Simulation summary

According to LDA, MnAgZnIn in P4mm (-0.75% uniaxial strain along [110]) has a density of states within about 0.2 eV of the Fermi level of 0.503 states/eV per atom, a mean Fermi velocity of 4.627 10⁵ m/s and a largest spin moment on one atom of 3.565 μB. According to HSE06, orthorhombic TaTiN2 in Pmmn (fixed TiMoN2 cell) has a density of states within about 0.2 eV of the Fermi level of 0.267 states/eV per atom.